{"compound": "RbGd3F10", "space_group": "P63mc", "method": "r2SCAN", "one-dimensional r.m.s. amplitude of vibration of rubidium atoms at 298 K [angstrom]": 0.141, "one-dimensional r.m.s. amplitude of vibration of gadolinium atoms at 298 K [angstrom]": 0.073, "one-dimensional r.m.s. amplitude of vibration of fluorine atoms at 298 K [angstrom]": 0.113}